Calculated properties

* Pb2ZnO3 in Immm, no. 71: DFT (r2SCAN) hole conductivity effective mass (directional harmonic mean) 0.319 m_e